| Formula | System | Functional | Remark | Result |
|---|---|---|---|---|
| amorphous TiO2 with 4.1×10¹⁴ OH/cm² | reaction O-[C6H11]* + MoO2Cl2 → O-MoOCl2(O[C6H11])* at a full inhibitor layer of 3-hexyne (bound by hexyne + H* → C6H11*; 2.7 per nm²), less one molecule per cell,, 1.46 nm² cell, gas at 10 Pa | transition-state theory on r2SCAN+rVV10 | not checked against measurements; one patch of a glass that a learned potential made; with estimated vibrations | log10 of the prefactor of the reaction from the adsorbed state in s⁻¹ (400 °C) 13.2; log10 of the rate constant of the reaction from the adsorbed state in s⁻¹ (400 °C) 0.9 |
| bare Cu(111) | reaction RuO4 → RuO3* + O* at a full inhibitor layer of butylphosphonic acid (bound by BuPO3H2 → PC4H10O3* + ½ H2; 5.4 per nm²), 1.48 nm² cell, gas at 10 Pa | transition-state theory on r2SCAN+rVV10 | not checked against measurements; a higher saddle may lie on the way; from a constrained structure, not a true saddle; the adsorbed precursor is ionized, so this holds only at about one per cell; the inhibitors move aside, over an unknown barrier; with estimated vibrations | log10 of the prefactor of the reaction from the adsorbed state in s⁻¹ (250 °C) 11.6; log10 of the rate constant of the reaction from the adsorbed state in s⁻¹ (250 °C) -2.6 |
| amorphous Al2O3 with 7.2×10¹⁴ OH/cm² | reaction O-H* + MoO2Cl2 → O-MoO2Cl* + HCl at a full inhibitor layer of 1-octanethiol (bound by OctSH + OH* → C8H17S* + H2O; 4.5 per nm²), 1.11 nm² cell, gas at 10 Pa | transition-state theory on r2SCAN+rVV10 | not checked against measurements; an unconfirmed saddle; one patch of a glass that a learned potential made; the slab has a lower form; with estimated vibrations | log10 of the prefactor of the reaction from the adsorbed state in s⁻¹ (400 °C) 12.4; log10 of the rate constant of the reaction from the adsorbed state in s⁻¹ (400 °C) -0.1 |
| bare (100) face of TiN | reaction [C4H9S]* + RuCp2 → C5H5* + [C4H9S]Ru(C5H5) (RuCp2 = bis(cyclopentadienyl)ruthenium) at a full inhibitor layer of butanethiol (bound by BuSH → C4H9S* + ½ H2; 5.6 per nm²), 1.78 nm² cell, gas at 10 Pa | transition-state theory on r2SCAN+rVV10 | not checked against measurements; from a constrained structure, not a true saddle; the reference layer relaxed to a lower form; with estimated vibrations | log10 of the prefactor of the reaction from the adsorbed state in s⁻¹ (250 °C) 12.8; log10 of the rate constant of the reaction from the adsorbed state in s⁻¹ (250 °C) -54.5 |